At the r2SCAN+rVV10 level, the reaction RuCpEt(CO)2 → Ru(C5H5)(CO)2* + Et* (RuCpEt(CO)2 = dicarbonyl(cyclopentadienyl)(ethyl)ruthenium) on Cu2O(100) with 5.6 bridging OH per nm² (a model of copper's native oxide) (1.43 nm² cell) (remark: the path runs on past a lower product) shows a Ru-O distance of the bond formed in the reaction, in the product geometry of 2.33 Å and a C-Cu distance of the bond formed in the reaction, in the product geometry of 1.93 Å.
At the r2SCAN+rVV10 level, the reaction O-H* + RuCpEt(CO)2 → O-RuEt(CO)2* + CpH (RuCpEt(CO)2 = dicarbonyl(cyclopentadienyl)(ethyl)ruthenium) on amorphous Ta2O5 with 4.7 OH per 100 Å² of surface (slab cell with a surface area of 1.27 nm²) (remark: one patch of a glass that a learned potential made; the slab has a lower form) shows a Ru-O distance of the bond formed in the reaction, in the product geometry of 1.96 Å.
At the r2SCAN+rVV10 level, the reaction RuCpEt(CO)2 → Ru(C5H5)(CO)2* + Et* (RuCpEt(CO)2 = dicarbonyl(cyclopentadienyl)(ethyl)ruthenium) on hydroxylated monoclinic ZrO2(-111), with 4.5 bridging OH per nm² (1.33 nm² cell) shows a Ru-O distance of the bond formed in the reaction, in the product geometry of 2.08 Å and a C-Zr distance of the bond formed in the reaction, in the product geometry of 2.37 Å.
According to r2SCAN+rVV10, the reaction Ru(cymene)(chd) → Ru(cymene)* + chd (Ru(cymene)(chd) = (1,3-cyclohexadiene)(p-cymene)ruthenium) on amorphous Al2O3 with 7.2 OH per 100 Å² of surface (slab cell with a surface area of 1.11 nm²) (remark: one patch of a glass that a learned potential made; other bonds change too; the slab has a lower form) has a Ru-O distance of the bond formed in the reaction, in the product geometry of 2.07 Å.
At the r2SCAN+rVV10 level, the reaction O-H* + Ru(EtCp)(dmpd) → O-Ru(dmpd)* + EtCpH (Ru(EtCp)(dmpd) = (2,4-dimethylpentadienyl)(ethylcyclopentadienyl)ruthenium) on amorphous TiO2 with 4.1 OH per nm² (1.46 nm² cell) (remark: one patch of a glass that a learned potential made) shows a Ru-O distance of the bond formed in the reaction, in the product geometry of 1.94 Å.
At the r2SCAN+rVV10 level, the reaction O-H* + RuCp2 → O-Ru(C5H5)* + CpH (RuCp2 = bis(cyclopentadienyl)ruthenium) on SiOCH, modeled as methylated amorphous SiO2 with 2.8 Si-CH3 and 1.4 OH per nm² (slab cell with a surface area of 1.45 nm²) (remark: one patch of a glass that a learned potential made; the slab may have a lower form) shows a Ru-O distance of the bond formed in the reaction, in the product geometry of 1.93 Å.